DFT results

v2-sregTM run on CrRh (P4/mmm), (110) surface, 11.1 Å film finished: calculated band gap = 0.00 eV
r2SCAN run on RhNiCuGa (F-43m) finished: volume = 12.3 Å³/atom
HSE06 run on CrAg8 (I4/mmm), (001)-oriented surface, 4.1 Å film (remark: doubtful: it includes the strain energy of another functional's geometry) finished: surface energy = 0.91 J/m2
LDA run on Y4ScSe7 (Cm) finished: density of states within about 0.4 eV of the Fermi level = 0.244 states/eV per atom
SCAN run on RbIrTe2 (R-3m) finished: electron effective mass = 0.24 m_e
PBEsol run on Ti4CSb2 (I4/mmm), (001) surface, 21.0 Å film finished: work function = 3.74 eV
HSE06+D3(BJ) run on BiSbP2Te6 (Cm) (remark: doubtful: it includes the strain energy of another functional's geometry) finished: formation energy = 0.05 eV/atom
r2SCAN run on W2MoGe2Si4 (I4mm), V_Mo^{0}, 36-atom cell, from the pure elements finished: formation energy = 3.65 eV
r2SCAN run on K2NiPbN6O12 (Fm-3), V_N^{0}, 44-atom cell finished: mean outward shift of the defect site's first shell of neighbours = -0.579 Å, largest shift of a host atom = 1.114 Å
PBEsol+SOC run on Mg2C (Fm-3m), Pd substituting for Mg, 3.85% Pd (remark: doubtful: the moment doesn't fit the electron count, so bands are partly filled on this k-mesh) finished: net spin moment of the cell = 1.322 μB, largest spin moment on one atom = 0.239 μB, largest orbital moment on one atom, in size = 0.055 μB
r2SCAN run on BiNiF6 (R-3), As_Bi, 1 in 4 finished: density of states within about 0.4 eV of the Fermi level = 0.254 states/eV per atom, spin polarisation near the Fermi level = 12.02 %, largest spin moment on one atom = 1.540 μB
HSE06 run on AuSbOS (P2_1), V_S^{0} (3-fold site), 32-atom cell, from the pure elements finished: formation energy = 0.80 eV
PBEsol run on TaNb2W4Mo (Pmmm), V_Mo^{0}, 32-atom cell, from the pure elements finished: formation energy = 3.77 eV
PBEsol run on Rh7Pt (Immm) finished: density of states within about 0.4 eV of the Fermi level = 1.430 states/eV per atom
optB86b-vdW+SOC run on MnAl, (100) film, about 8 Å thick (on the ordered crystal's own axes) finished: density of states within about 0.2 eV of the Fermi level = 0.788 states/eV per atom, largest spin moment on one atom = 2.655 μB, largest orbital moment on one atom, in size = 0.024 μB
optPBE-vdW run on ScInZnSe3 (Cmcm), (110)-oriented surface, 7.5 Å film (remark: doubtful: it includes the strain energy of another functional's geometry) finished: surface energy = 0.48 J/m2
HSEsol run on Pd4GeSi3 (Pm), Ni substituting for Si (site 3 of 3), 1 in 12 (remark: doubtful: the average over energy may be far from the value at the Fermi level itself, and can even change the other way) finished: density of states within about 0.4 eV of the Fermi level = 0.203 states/eV per atom
PBEsol run on TaNbO5 (Pmc2_1) finished: mean electronic relative permittivity = 4.240, long-wavelength refractive index (mean over directions) = 2.059
r2SCAN run on BaMgAsH (P3m1), (11-20)-oriented surface, 9.0 Å film finished: electron affinity = 2.16 eV
optB88-vdW run on Mg4PdZn2, film with its surfaces parallel to the (0001) planes, about 7 Å thick (on the ordered crystal's own axes) finished: work function = 3.57 eV
HSE06 run on V3GaC2 (P63/mmc), Ge substituting for Ga, 1 in 8 finished: density of states within about 0.4 eV of the Fermi level = 0.384 states/eV per atom
rev-vdW-DF2 run on HfTa3C2As2 (P3m1), (11-20)-oriented surface, 5.0 Å film finished: density of states within about 0.2 eV of the Fermi level = 0.534 states/eV per atom
PBEsol run on Sr3MgCu3 (P2_1/m) finished: density of states within about 0.4 eV of the Fermi level = 0.585 states/eV per atom
PBEsol run on MgAu6Zn5 (C2/m), N_i^{0}, 24-atom cell finished: density of states within about 0.4 eV of the Fermi level = 0.250 states/eV per atom